Computed values

decomposition Al(CH3)2ClI* → Al(CH3)2I* + Cl* over Al-terminated γ-TiAl(110)
functional: harmonic transition-state theory on optB88-vdW//rev-vdW-DF2
remark: the same calculation in rev-vdW-DF2 missed its lab check on barriers; a lower path, on which other bonds change too, may exist; a reactant or product has no intact minimum; further bonds break past the saddle
log10 of the forward rate constant in s⁻¹ at 200 °C: 4.2
log10 of the forward rate constant in s⁻¹ at 300 °C: 5.8
log10 of the forward rate constant in s⁻¹ at 400 °C: 6.9

InGaZnO4 (R3m) with Nb on 11.1% of the Zn sites (1.4×10²¹ cm⁻³), crystal with Ga and Zn in separate layers, periodic array of neutral dopants, at the undoped r2SCAN lattice, no spin-orbit coupling
functional: TASK on r2SCAN geometries
remark: not checked against measurements
total spin moment per impurity: 2.01 μB
Nb magnetic moment: 1.57 μB
moment carried by the atoms neighbouring niobium: -0.04 μB